Calculated properties

With DFT-HSE06, we obtain for Ba4 Se1 Te3 in Pmmm, #47 a calculated width of the largest electronic gap close to EF of 2.359 eV and a calculated occupied-unoccupied gap of 2.359 eV. With SCAN, we obtain for hcp Ag in P63/mmc an average DOS within approximately ±0.4 eV of the Fermi level of 0.283 states/eV per atom. Calculations on iron silicide (Fe2Si) in P-3m1, #164 with DFT-PBEsol yield an average DOS within approximately ±0.2 eV of the Fermi level of 0.572 states/eV per atom, a degree of spin polarisation around EF of 54.58 % and a max. atomic spin moment ms of 2.552 μB. With r²SCAN+rVV10, we obtain for Sn_In (next to 1 N) in Al1 As2 In3 N2 in Cm, #8 (1/12 substitution) a substitution energy of 0.36 eV. With rev-vdW-DF2, we obtain for the (100) surface of BaAl2Sn2 in P4/nmm (5.1 Å film) a calculated Eg of 0.00 eV. Calculations on a (110) slab of intermetallic Ta3Ag2 (~7 Å thick, outermost Ag replaced by Au) with DFT-r2SCAN (remark: doubtful) yield an average DOS within approximately ±0.2 eV of the Fermi level of 0.704 states/eV per atom. Calculations on Rb on the K site in monoclinic K2SrCd2O4 in C2/m (1 in 6) with DFT-PBEsol yield a substitution energy of 0.15 eV. Calculations on lead ruthenium oxide (PbRuO3) in P21/m, #11 with SCAN+rVV10 yield a heat of formation of -1.15 eV atom⁻¹. With r²SCAN+rVV10, we obtain for an isolated sheet of manganese palladium oxide (MnPd2O6) in P-31m, #162 (2 ML) a magnetic moment of 0.33 μB per atom. Calculations on VPd8 in I4/mmm with DFT-HSE06 yield an average DOS within approximately ±0.4 eV of the Fermi level of 0.671 states/eV per atom. Calculations on neutral Va_As in As2 Bi1 La6 P3 in P-1, #2 (calculated in a cell of 36 atoms) with DFT-r2SCAN (remark: doubtful: the moment doesn't fit the electron count, so bands are partly filled on this k-mesh) yield a net magnetic moment of the simulation cell (spin only) of 1.177 μB and a max. atomic spin moment ms of 0.039 μB. Calculations on the (100) facet of barium calcium copper oxide (BaCaCuO3) in C2/m, #12 (film 12.4 angstroms in thickness) with r²SCAN+D3(BJ)-ATM (remark: doubtful) yield an electron work function of 1.85 eV.